- Pb₄SSeTe₂ [I4/mmm]: LAK (remark: doubtful: it includes the strain energy of another functional's geometry) configurational energy (P4/mmm ordering taken as zero) -14.65 meV atom⁻¹
- HfMn2Ni9 [I4/mmm], I4/mmm order with 56% unlike pairs: PET-OMat-S (machine-learned potential) configurational energy (P4/mmm ordering taken as zero) 9.202 meV atom⁻¹
- SrLa₃Mg₄ [Cmmm]: HSE06 (remark: doubtful: it includes the strain energy of another functional's geometry) configurational energy (P4/mmm ordering taken as zero) -5.328 meV atom⁻¹
- Pd₂AgCu₃ [I4/mmm], I4/mmm ordered phase, 56% dissimilar pairs: HSE06 (remark: doubtful: it includes the strain energy of another functional's geometry) configurational energy (P4/mmm ordering taken as zero) -8.294 meV atom⁻¹
- Fe₃AlSiGe [P4/nmm]: AM05 (remark: doubtful: it includes the strain energy of another functional's geometry) configurational energy (P4/mmm ordering taken as zero) -0.998 meV atom⁻¹
- La2AsN [Fd-3m]: WC (remark: doubtful: it includes the strain energy of another functional's geometry) configurational energy (P4/mmm ordering taken as zero) -231.8 meV atom⁻¹
- TaPd9Ga2 [I4/mmm], I4/mmm order with 67% unlike pairs: HSEsol (remark: doubtful: it includes the strain energy of another functional's geometry) configurational energy (P4/mmm ordering taken as zero) 20.93 meV atom⁻¹
- ScAu₆Zn [C2/m], C2/m configuration: HSE06 (remark: doubtful: it includes the strain energy of another functional's geometry) configurational energy (P4/mmm ordering taken as zero) 2.354 meV atom⁻¹
- TaPt₆Pb [Amm2]: r2SCAN+SOC (remark: doubtful: it includes the strain energy of another functional's geometry) configurational energy (P4/mmm ordering taken as zero) 19.52 meV atom⁻¹
- LaAg2AlPb [I4mm], I4mm order with 100% unlike pairs: N12 (remark: doubtful: it includes the strain energy of another functional's geometry) configurational energy (P4/mmm ordering taken as zero) -16.12 meV atom⁻¹
- Ti₂RuNi₂Si₅ [P4mm]: RPA@r2SCAN configurational energy (P4/mmm ordering taken as zero) -4.525 meV atom⁻¹
- Hf₃Fe₂Ni [I4/mmm], I4/mmm ordered phase, 67% dissimilar pairs: WC (remark: doubtful: it includes the strain energy of another functional's geometry) configurational energy (P4/mmm ordering taken as zero) 3.603 meV atom⁻¹
- FeCo₂Al₃ [I4/mmm], I4/mmm ordered phase, 56% dissimilar pairs: MACE-MPA-0 (machine-learned potential) configurational energy (P4/mmm ordering taken as zero) -7.591 meV atom⁻¹
- NbPt6Zn [Cmmm]: MS-B86bl (remark: doubtful: it includes the strain energy of another functional's geometry) configurational energy (P4/mmm ordering taken as zero) 21.24 meV atom⁻¹
- TiPt₉Cu₂ [I4/mmm], I4/mmm ordered phase, 56% dissimilar pairs: EAM (force field) configurational energy (P4/mmm ordering taken as zero) -2.559 meV atom⁻¹
- Hf₃Ru₂Ni [I4/mmm], I4/mmm ordered phase, 67% dissimilar pairs: HSE06 (remark: doubtful: it includes the strain energy of another functional's geometry) configurational energy (P4/mmm ordering taken as zero) 12.96 meV atom⁻¹